DFT results

[SevenNet-0 (machine-learned potential)] NiRuScSi2(100) (space group I-4m2), 11.5 Å thick film: surface energy γ = 1.57 J m⁻²
[PET-MAD-S 1.6 (machine-learned potential)] La2STe2(010) (space group Cmc21), 8.8 Å thick film: surface energy γ = 0.82 J m⁻²
[HSE06 hybrid DFT] LaMg8Sb6(10-11) (space group R-3), 13.3 Å thick film (remark: doubtful: it includes the strain energy of another functional's geometry): surface energy γ = 0.62 J m⁻²
[HSE06 hybrid DFT] C4NbTaTi2(110) (space group P4mm), 4.4 Å thick film (remark: doubtful: it includes the strain energy of another functional's geometry): surface energy γ = 1.95 J m⁻²
[PET-OMat-S (machine-learned potential)] Au3Rh2Zn4(11-20) (space group P-3m1), 8.6 Å thick film: surface energy γ = 1.09 J m⁻²
[r2SCAN meta-GGA] Bi2Ca2SSr2(100) (space group I4/mmm), 10.3 Å thick film: surface energy γ = 0.56 J m⁻²
[HSE06 hybrid DFT] Fe3Mn2Ni3Pt2(110) (space group P4mm), 5.5 Å thick film (remark: not the ground state; doubtful: it includes the strain energy of another functional's geometry): surface energy γ = 1.79 J m⁻²
[r2SCAN meta-GGA] Sb5Sc6Te(010) (space group C2/m), 18.5 Å thick film: surface energy γ = 1.18 J m⁻²
[DFT (PBEsol)] MgH2OCl2 (space group Pnma), (100) surface, 4.4 Å film: surface energy γ = 0.24 J m⁻²
[HSE06 hybrid DFT] CaZn2GaSi (space group I-4m2), (100) surface, 4.0 Å film (remark: doubtful: it includes the strain energy of another functional's geometry): surface energy γ = 0.78 J m⁻²
[DFT-LDA] Ga2HgSe2(010) (space group C2/m), 7.5 Å thick film (remark: doubtful: it includes the strain energy of another functional's geometry): surface energy γ = 0.65 J m⁻²
[DFT (PBEsol)] AuCNb2(11-20) (space group R3m), 9.4 Å thick film: surface energy γ = 2.48 J m⁻²
[vdW-DF-cx] AlMgPt2(100) (space group I4/mmm), 6.1 Å thick film (remark: doubtful: it includes the strain energy of another functional's geometry): surface energy γ = 1.81 J m⁻²
[PET-OMat-S (machine-learned potential)] yttrium nickelate (YNiO3) (space group Pnma), (100) surface plane, 8.2 Å thick film: surface energy γ = 1.25 J m⁻²
[r2SCAN+SOC] NbTaVW(110) (space group F-43m), 9.0 Å thick film: surface energy γ = 2.67 J m⁻²
[r2SCAN meta-GGA] Hg2Se2Te3Zn3(11-20) (space group R3m), 8.6 Å thick film: surface energy γ = 0.25 J m⁻²
[EAM (force field)] Pt4NiAg (space group P4/mmm), (101) surface, 10.7 Å film: surface energy γ = 2.37 J m⁻²
[r2SCAN meta-GGA] Fe2Mo (space group P63/mmc), (10-10) surface, 8.0 Å film (remark: doubtful): surface energy γ = 2.64 J m⁻²
[DFT (PBEsol)] Al6Sc2Zr(10-10) (space group P6/mmm), 6.6 Å thick film: surface energy γ = 1.44 J m⁻²
[DFT (PBEsol)] NiO5Ti2(001) (space group Cmcm), 4.9 Å thick film: surface energy γ = 1.45 J m⁻²
[DFT (PBEsol)] VPtB (space group Cmcm), (100) surface, 9.3 Å film: surface energy γ = 3.13 J m⁻²
[r2SCAN meta-GGA] Ge2HfNb2Ti(100) (space group I4mm), 7.6 Å thick film: surface energy γ = 2.32 J m⁻²
[DFT-LDA] RbCaBrI2 (space group P21/m), (010) surface, 9.2 Å film (remark: doubtful: it includes the strain energy of another functional's geometry): surface energy γ = 0.24 J m⁻²
[r2SCAN meta-GGA] LaNi4Zn2(101) (space group I4/mmm), 11.7 Å thick film: surface energy γ = 1.56 J m⁻²